formula & space group & case & method & remark & ΔE_sub [eV] \\
\hline
Sr2SbBr & No. 166 & tellurium-for-antimony substitution, 1 out of 7 & OFR2 & doubtful: it includes the strain energy of another functional's geometry & -0.81 \\
Ti3Rh2Au & No. 123 & manganese-for-titanium substitution (next to 8 Rh and 4 Ti), 1 out of 12 & MACE-MPA-0 (machine-learned potential) & - & 0.71 \\
Cr3CN & No. 63 & oxygen-for-nitrogen substitution, 1 out of 6 & SOGGA & doubtful: it includes the strain energy of another functional's geometry & -0.53 \\
gamma-MoC & No. 187 & nickel-for-molybdenum substitution, 1 out of 18 & LDA & doubtful: it includes the strain energy of another functional's geometry & 3.23 \\
Ta2Mo2SSe7 & Pm & Bi substituting for Se (site 4 of 7), 1 in 14 & r²SCAN & doubtful: it includes the strain energy of another functional's geometry & 2.24 \\
La2NiZn3 & No. 25 & cadmium-for-zinc substitution (next to 1 Ni and 2 Zn), 1 out of 12 & AM05 & doubtful: it includes the strain energy of another functional's geometry & 0.04 \\
Ni5B3 & No. 69 & gold-for-nickel substitution (4-fold site), 1 out of 20 & PBEsol & - & 2.83 \\
Sc2Nb3Ge3 & No. 38 & arsenic-for-germanium substitution (site 2 of 4), 1 out of 12 & PBEsol & - & -0.41 \\
Zn7S4Se3 & R3 & As substituting for Se, 1 in 6 & r²SCAN+SOC & - & 2.42 \\
mullite-type Bi2Al4O9 & - & zinc-for-aluminum substitution (6-fold site), 1 out of 8 & r²SCAN & - & 6.36 \\
HgBa2CuO4 & P4/mmm & Ag substituting for Cu, 1 in 4 & r²SCAN & - & 1.31 \\
ferroelectric LiNbO3 & R3c & B substituting for Li, 1 in 8 & PBEsol & - & 2.70 \\